Simulation summary

Q: What does PBEsol on r²SCAN+rVV10 geometries give for a slab model of the tetragonal HfO2 (110) surface (P42/nmc, free-standing, 2 cation layers) (planes indexed using lattice constants 3.6, 3.6, 5.2 Å, after adsorption of 2 H2O on each face of the 26 Å² cell) (remark: the same calculation in r2SCAN+rVV10 missed its lab check; the bare film was held to its symmetry)?
A: The ΔE per adsorbed H2O with respect to the clean film (negative when adsorption is favored) is -2.494 eV.

Q: What does HSE06 on r²SCAN+rVV10 geometries give for a Pca2_1 ZrO2 (011) slab in vacuum (8 cation layers) (c as the polar axis, biaxial strain of -3%, OH⁻/H⁺ adsorbed on the positive/negative polar surfaces, 1 each per 36 Å²) (remark: not checked against measurements; it may have no barrier to the lower form; rough, as the bare film leaves this phase; only metastable)?
A: The adsorption energy ΔE_ads of H2O on the bare slab, normalized per pair of surface charges added (negative if stabilizing) is -0.331 eV.